Computed values

Formula & System & Method & Remark & Segregation energy from its most stable site in bulk Cu (negative if bound) (most stable site) [eV] \\
\hline
Ni at the interface of a Σ13 (510)[001] symmetric tilt bicrystal of fcc Cu & segregant areal density 1.02 nm^-2 & DFT-PBEsol & the same calculation in r2SCAN missed its lab check; the solute's site lies off the boundary plane & 0.01 \\